Calculated properties

Ca2Al2O5 (dicalcium aluminate) (Ima2), calcium monovacancy (V_Ca), Δμ at the growth limit of lowest defect ΔHf by r2SCAN with HSE06 band edges (remark: further charges may be stable) -> defect formation energy of the -1 charge state for EF at the valence band edge 4.23 eV, defect formation energy of the -2 charge state for EF at the valence band edge 5.66 eV
MgB9N (R-3m), C on N's site by r2SCAN with HSE06 band edges -> ZPL for capture of a valence-band hole (initial charge state -1) 1.64 eV, dFC (hole capture, initial charge state -1) 0.40 eV, mean phonon energy ħω for hole capture at q = -1 89 meV, lower-bound Huang-Rhys factor for capture of a hole by the defect with charge -1 4.5, classical activation barrier to radiationless hole capture at a centre of charge -1 0.96 eV, emission maximum assuming radiative hole capture by a center of charge -1 1.24 eV
trigonal yttrium oxysulphide, oxygen-on-sulfur antisite (O_S) by r2SCAN with HSE06 band edges -> ε(0/1+) − Ev 0.02 eV, Ec − ε(0/1+) 4.12 eV, ε(1−/0) − Ev 4.10 eV, Ec − ε(1−/0) 0.04 eV
Ba2InO3F (P4/nmm), barium-on-indium antisite (Ba_In) by r2SCAN with HSE06 band edges (remark: further charges may be stable) -> number of unpaired electrons (q = 0) 1, number of unpaired electrons (q = -1) 0.00
TiO(SO4)·H2O(101) (P212121), terminated by a half layer of O, with 2 O and O beneath by r²SCAN -> γ_surf 0.45 J/m2
Y3Au3Bi4 (I-43d), magnesium replacing yttrium (Mg_Y), Δμ at the growth limit of lowest defect ΔHf by r2SCAN+rVV10 with HSE06 band edges -> defect formation enthalpy with the Fermi energy at midgap 0.95 eV
wurtzite gallium nitride (P63mc), boron replacing gallium next to an interstitial fluorine atom (B_Ga–F_i) by r²SCAN (remark: B_Ga–F_i can rearrange into a lower defect; F_i can rearrange into a lower defect) -> Eb (B_Ga^× + F_i^× ⇌ (B_Ga–F_i)^×, > 0 is attractive) 1.16 eV, Eb (B_Ga^× + F_i′ ⇌ (B_Ga–F_i)′, > 0 is attractive) -0.02 eV
TaVO5(101) (Pnma), terminated by a half layer of O, with Ta beneath, from the bulk band edges by r²SCAN -> conduction band minimum below the vacuum level 6.60 eV
wurtzite ZnO (P63mc), Ga on Zn's site next to a vacancy of Zn by r²SCAN -> lowest total energy found for defects 4.56 Å apart minus that of the nearest pair in the -1 charge state 0.31 eV
RuIn3(001) (P42/mnm), RuIn-terminated, with In beneath and, on the other side, In-terminated, with In beneath by r²SCAN -> average surface formation energy 1.29 J/m2, directionally averaged mean tensile surface stress f 0.8 N/m
HoAl3(BO3)4 (holmium aluminum borate) (R32), silicon replacing aluminum (Si_Al) by r2SCAN with HSE06 band edges -> number of unpaired electrons (q = +1) 0.00, number of unpaired electrons (q = 0) 1, number of unpaired electrons (q = -1) 0.00
SrIrPtSn2 (P4/nmm), (001) surface, ending in half a plane of Sr over Sn by r²SCAN -> WF 2.53 eV
La2O2Se (lanthanum oxyselenide) (P-3m1), selenium interstitial (Se_i), Δμ at the growth limit of lowest defect ΔHf by r2SCAN with HSE06 band edges -> defect formation enthalpy with the Fermi energy at midgap 3.10 eV
AlVO4 (P-1), Cl on O's site, site 2i at 0.48 0.38 0.29 by r2SCAN with HSE06 band edges (remark: further charges may be stable) -> PL band width W(300 K) for hole capture by the 0 state 0.70 eV
NiMn(SeO4)2(0001) (P-3m1), O-terminated, with a half layer of Mn and Se beneath by r2SCAN+U -> mean in-plane tensile surface stress 0.5 N/m
KAgSe(100) (P4/nmm), KAgSe-terminated, with KAgSe beneath by r2SCAN+rVV10 -> Δz of surface K (positive away from the slab center) 0.13 Å, Δz of surface Ag (positive away from the slab center) -0.39 Å, Δz of surface Se (positive away from the slab center) 0.03 Å